Computed values

r2SCAN gives Ca3AsN (space group Pm-3m) an avg. Bader vol. (Ca) of 14.1 Å3, an avg. Bader vol. (As) of 45.4 Å3 and an avg. Bader vol. (N) of 18.8 Å3.
r²SCAN+rVV10 predicts that Ba2GeBi5 (space group I4mm) has an avg. Bader vol. (Ba) of 29.1 Å3, an avg. Bader vol. (Ge) of 30.4 Å3 and an avg. Bader vol. (Bi) of 38.5 Å3.
r2SCAN gives La2FeCuC (lanthanum iron copper carbide) (space group P4/mmm) an avg. Bader vol. (La) of 23.2 Å3, an avg. Bader vol. (Fe) of 18.4 Å3, an avg. Bader vol. (Cu) of 26.5 Å3 and an avg. Bader vol. (C) of 14.2 Å3.
r2SCAN gives intermetallic VCr2Ga (space group Ama2) an avg. Bader vol. (V) of 12.2 Å3, an avg. Bader vol. (Cr) of 13.3 Å3 and an avg. Bader vol. (Ga) of 17.2 Å3.
r2SCAN gives La2PdInO6 (lanthanum palladium indium oxide) (space group P2_1/c) an avg. Bader vol. (La) of 17.9 Å3, an avg. Bader vol. (Pd) of 12.4 Å3, an avg. Bader vol. (In) of 11.3 Å3 and an avg. Bader vol. (O) of 12.8 Å3.
r2SCAN predicts that intermetallic FeNi12Rh5 (space group Cmmm) has an avg. Bader vol. (Fe) of 9.9 Å3, an avg. Bader vol. (Ni) of 10.8 Å3 and an avg. Bader vol. (Rh) of 14.2 Å3.
r2SCAN predicts that intermetallic YScPtAu (space group P4mm) has an avg. Bader vol. (Y) of 15.0 Å3, an avg. Bader vol. (Sc) of 10.6 Å3, an avg. Bader vol. (Pt) of 27.5 Å3 and an avg. Bader vol. (Au) of 28.0 Å3.
r²SCAN+rVV10 predicts that RaCd2Sb2 (space group P-3m1) has an avg. Bader vol. (Ra) of 33.4 Å3, an avg. Bader vol. (Cd) of 25.4 Å3 and an avg. Bader vol. (Sb) of 41.5 Å3.
r²SCAN+rVV10 predicts that AgCrP2S6 (space group P2/c) has an avg. Bader vol. (Ag) of 18.2 Å3, an avg. Bader vol. (Cr) of 9.8 Å3, an avg. Bader vol. (P) of 10.6 Å3 and an avg. Bader vol. (S) of 25.6 Å3.
r2SCAN gives intermetallic Sc4Cu2Ga5 (space group P2/m) an avg. Bader vol. (Sc) of 11.6 Å3, an avg. Bader vol. (Cu) of 18.1 Å3 and an avg. Bader vol. (Ga) of 21.9 Å3.
r2SCAN predicts that La2Cu2AsO2Se (space group P4mm) has an avg. Bader vol. (La) of 19.5 Å3, an avg. Bader vol. (Cu) of 14.0 Å3, an avg. Bader vol. (As) of 25.7 Å3, an avg. Bader vol. (O) of 13.1 Å3 and an avg. Bader vol. (Se) of 27.3 Å3.
r2SCAN gives GdPtSbO6 (space group P312) an avg. Bader vol. (Gd) of 15.1 Å3, an avg. Bader vol. (Pt) of 12.5 Å3, an avg. Bader vol. (Sb) of 9.1 Å3 and an avg. Bader vol. (O) of 13.5 Å3.
r2SCAN gives intermetallic FeCoIrAl (space group F-43m) an avg. Bader vol. (Fe) of 10.0 Å3, an avg. Bader vol. (Co) of 12.8 Å3, an avg. Bader vol. (Ir) of 23.1 Å3 and an avg. Bader vol. (Al) of 4.8 Å3.
r²SCAN+rVV10 predicts that trigonal HfMo2O8 (space group P-31c) has an avg. Bader vol. (Hf) of 10.0 Å3, an avg. Bader vol. (Mo) of 10.8 Å3 and an avg. Bader vol. (O) of 16.8 Å3.
r2SCAN gives Ba3Te2O9 (space group R-3c) an avg. Bader vol. (Ba) of 23.2 Å3, an avg. Bader vol. (Te) of 9.0 Å3 and an avg. Bader vol. (O) of 14.1 Å3.
r2SCAN gives MnPdAs (manganese palladium arsenide) (space group Pnma) an avg. Bader vol. (Mn) of 12.1 Å3, an avg. Bader vol. (Pd) of 17.2 Å3 and an avg. Bader vol. (As) of 18.8 Å3.
r²SCAN+rVV10 gives LaSe2S (space group Cmcm) an avg. Bader vol. (La) of 19.7 Å3, an avg. Bader vol. (Se) of 25.6 Å3 and an avg. Bader vol. (S) of 25.7 Å3.
r2SCAN predicts that Y5Ru2Sb (yttrium ruthenium antimonide) (space group I4/mcm) has an avg. Bader vol. (Y) of 18.7 Å3, an avg. Bader vol. (Ru) of 32.4 Å3 and an avg. Bader vol. (Sb) of 42.9 Å3.
r2SCAN predicts that Rb3CuGe4 (rubidium copper germanide) (space group Pmmn) has an avg. Bader vol. (Rb) of 31.4 Å3, an avg. Bader vol. (Cu) of 20.4 Å3 and an avg. Bader vol. (Ge) of 35.4 Å3.
r2SCAN predicts that CeY3N4 (cerium yttrium nitride) (space group Cmmm) has an avg. Bader vol. (Ce) of 17.2 Å3, an avg. Bader vol. (Y) of 13.3 Å3 and an avg. Bader vol. (N) of 15.9 Å3.
r2SCAN gives YAu2Zn4 (space group P42/mnm) an avg. Bader vol. (Y) of 15.9 Å3, an avg. Bader vol. (Au) of 25.3 Å3 and an avg. Bader vol. (Zn) of 14.2 Å3.
r2SCAN gives BaGa2O4 (space group C2) an avg. Bader vol. (Ba) of 26.8 Å3, an avg. Bader vol. (Ga) of 9.6 Å3 and an avg. Bader vol. (O) of 18.6 Å3.
r2SCAN gives Ba2PtSn3 (space group Fmmm) an avg. Bader vol. (Ba) of 29.7 Å3, an avg. Bader vol. (Pt) of 34.3 Å3 and an avg. Bader vol. (Sn) of 35.0 Å3.
r2SCAN gives intermetallic RuRhAl2 (space group P4/mmm) an avg. Bader vol. (Ru) of 21.9 Å3, an avg. Bader vol. (Rh) of 21.0 Å3 and an avg. Bader vol. (Al) of 4.9 Å3.
r²SCAN+rVV10 predicts that BaAg5Se4 (barium silver selenide) (space group Immm) has an avg. Bader vol. (Ag) of 21.8 Å3, an avg. Bader vol. (Ba) of 24.9 Å3 and an avg. Bader vol. (Se) of 27.1 Å3.
r2SCAN gives intermetallic NiRh5Zn4 (space group P4/mmm) an avg. Bader vol. (Ni) of 10.2 Å3, an avg. Bader vol. (Rh) of 15.9 Å3 and an avg. Bader vol. (Zn) of 10.4 Å3.
r2SCAN predicts that Ag4Se2S (space group C2/m) has an avg. Bader vol. (Ag) of 19.1 Å3, an avg. Bader vol. (Se) of 24.1 Å3 and an avg. Bader vol. (S) of 21.5 Å3.
r2SCAN predicts that Sc2Ru5InSi2 (space group P4/mbm) has an avg. Bader vol. (Sc) of 10.6 Å3, an avg. Bader vol. (Ru) of 19.7 Å3, an avg. Bader vol. (In) of 15.9 Å3 and an avg. Bader vol. (Si) of 9.8 Å3.
r2SCAN gives Gd3YO6 (space group Cmc21) an avg. Bader vol. (Gd) of 14.7 Å3, an avg. Bader vol. (Y) of 13.8 Å3 and an avg. Bader vol. (O) of 14.8 Å3.
r2SCAN gives Ga2SbP (space group I-42d) an avg. Bader vol. (Ga) of 17.6 Å3, an avg. Bader vol. (Sb) of 34.6 Å3 and an avg. Bader vol. (P) of 26.8 Å3.
r2SCAN predicts that intermetallic CaRh2GaSn (space group P4/nmm) has an avg. Bader vol. (Ca) of 14.1 Å3, an avg. Bader vol. (Rh) of 23.2 Å3, an avg. Bader vol. (Ga) of 16.1 Å3 and an avg. Bader vol. (Sn) of 22.1 Å3.
r2SCAN predicts that Ca2AmSbO6 (space group Pc) has an avg. Bader vol. (Ca) of 11.6 Å3, an avg. Bader vol. (Am) of 17.8 Å3, an avg. Bader vol. (Sb) of 8.8 Å3 and an avg. Bader vol. (O) of 14.0 Å3.